First-principles data

compound; space group; method; result
HfZrZn; Fmmm; r2SCAN meta-GGA; "5d-projected electron count per Hf site in the occupied bands 3.2; occupied Hf 5d band center relative to the Fermi level -1.30 eV; 4d-projected electron count per Zr site in the occupied bands 3.3; occupied Zr 4d band center relative to the Fermi level -1.30 eV; 3d-projected electron count per Zn site in the occupied bands 9.9; occupied Zn 3d band center relative to the Fermi level -7.27 eV"
MgNiRh₂; I-4m2; r2SCAN meta-GGA; "3d-projected electron count per Ni site in the occupied bands 8.9; occupied Ni 3d band center relative to the Fermi level -1.77 eV; 4d-projected electron count per Rh site in the occupied bands 8.5; occupied Rh 4d band center relative to the Fermi level -2.79 eV"
LaPaGe₂O₈; I-4m2; r2SCAN meta-GGA; "5f-projected electron count per Pa site in the occupied bands 1.4; occupied Pa 5f band centre relative to the VBM -1.81 eV; 4s-projected electron count per Ge site in the occupied bands 0.6; occupied Ge 4s band centre relative to the VBM -6.63 eV; 4p-projected electron count per Ge site in the occupied bands 0.9; occupied Ge 4p band centre relative to the VBM -3.64 eV"
Cu2Ag7; I4/mmm; r2SCAN meta-GGA; "3d-projected electron count per Cu site in the occupied bands 9.8; occupied Cu 3d band center relative to the Fermi level -2.81 eV; 4d-projected electron count per Ag site in the occupied bands 9.9; occupied Ag 4d band center relative to the Fermi level -4.81 eV"